Simulation summary

According to SevenNet-l3i5 (machine-learned potential), Ni4Al2Si5Ge (P1) has a shear modulus (Hill average) of 42.75 GPa, a Young's modulus (Hill average) of 116.7 GPa, a highest zone-centre vibration of the computed cell of 375.5 cm⁻¹, an energy of mixing from Ni2AlGe3 and Ni2AlSi3 in the C2221 structure of 0.063 meV/atom, a Poisson's ratio (Hill average) of 0.365 and a longitudinal speed of sound in a polycrystal of 6.240 km/s.

According to PET-OMAD-S (machine-learned potential), Sr4Al3Ga3 (Amm2) has a shear modulus (Hill average) of 23.25 GPa, a Young's modulus (Hill average) of 56.93 GPa, a highest zone-centre vibration of the computed cell of 295.9 cm⁻¹, a Poisson's ratio (Hill average) of 0.225, a longitudinal speed of sound in a polycrystal of 4.148 km/s and a transverse speed of sound in a polycrystal of 2.472 km/s.

At the PET-MAD-S 1.6 (machine-learned potential) level, Ta2W6NbMo (Amm2) shows a shear modulus (Hill average) of 94.98 GPa, a Young's modulus (Hill average) of 245.9 GPa, a highest zone-centre vibration of the computed cell of 231.4 cm⁻¹, an energy of mixing from TaW3Mo and TaW3Nb in the Fmm2 structure of -12.69 meV/atom, a Poisson's ratio (Hill average) of 0.294 and a longitudinal speed of sound in a polycrystal of 4.421 km/s.

According to HSE06, K3NbO2SeS (Cm) has a shear modulus (Hill average) of 8.63 GPa, a Young's modulus (Hill average) of 21.73 GPa, a Poisson's ratio (Hill average) of 0.259, a longitudinal speed of sound in a polycrystal of 3.243 km/s, a transverse speed of sound in a polycrystal of 1.850 km/s and an elastic Debye temperature of 199.1 K.

According to PET-OMat-S+D3(BJ) (machine-learned potential), ZrSnS3Se (Pmn2_1) has a shear modulus (Hill average) of 19.72 GPa, a Young's modulus (Hill average) of 50.20 GPa and a Poisson's ratio (Hill average) of 0.273.

At the MACE-MPA-0 (machine-learned potential) level, ZrTi3MoC4 (Cm) shows a shear modulus (Hill average) of 141.2 GPa, a Young's modulus (Hill average) of 349.4 GPa, a highest zone-centre vibration of the computed cell of 693.9 cm⁻¹, an energy of mixing from Ti4MoC4 and Zr4MoC4 in the I4/m structure of 39.85 meV/atom, a Poisson's ratio (Hill average) of 0.237 and a longitudinal speed of sound in a polycrystal of 8.345 km/s.

According to r2SCAN, tetragonal SnTiO3 has a shear modulus (Hill average) of 39.02 GPa, a Young's modulus (Hill average) of 100.1 GPa, an elastic constant C11 of 196.9 GPa, an elastic constant C12 of 90.72 GPa, an elastic constant C13 of 56.20 GPa and an elastic constant C33 of 58.64 GPa.

At the PET-MAD-S 1.6 (machine-learned potential) level, zircon-type ScVO4 (I41/amd) shows a shear modulus (Hill average) of 51.80 GPa, a Young's modulus (Hill average) of 139.8 GPa, an elastic constant C11 of 260.9 GPa, an elastic constant C12 of 80.68 GPa, an elastic constant C13 of 100.3 GPa and an elastic constant C33 of 313.4 GPa.

According to PET-OMAD-S+D3(BJ) (machine-learned potential), NbV3O10 (Pm) has a shear modulus (Hill average) of 35.91 GPa, a Young's modulus (Hill average) of 88.91 GPa, a highest zone-centre vibration of the computed cell of 1070 cm⁻¹, an energy of mixing from V2O5 and Nb2O5 in the P21/m structure of 14.30 meV/atom and a Poisson's ratio (Hill average) of 0.238.

According to MACE-MPA-0 (machine-learned potential), CsPbCl2Br (P4/mbm) has a shear modulus (Hill average) of 8.95 GPa, a Young's modulus (Hill average) of 22.91 GPa, an elastic constant C11 of 24.46 GPa, an elastic constant C12 of 11.76 GPa, an elastic constant C13 of 10.10 GPa and an elastic constant C33 of 49.20 GPa.

According to PET-MAD-S 1.6 (machine-learned potential), TaTi3Nb10Pd2 (Pmmm) has a shear modulus (Hill average) of 34.79 GPa, a Young's modulus (Hill average) of 96.30 GPa, a highest zone-centre vibration of the computed cell of 230.2 cm⁻¹, an energy of mixing from Ta2Nb5Pd and Ti2Nb5Pd in the I4/mmm structure of -0.643 meV/atom, a Poisson's ratio (Hill average) of 0.384 and a longitudinal speed of sound in a polycrystal of 4.589 km/s.

At the PBEsol level, ScNbO4 (C2/c) shows a shear modulus (Hill average) of 55.35 GPa, a Young's modulus (Hill average) of 149.2 GPa, a Poisson's ratio (Hill average) of 0.348, a longitudinal speed of sound in a polycrystal of 6.769 km/s and a transverse speed of sound in a polycrystal of 3.271 km/s.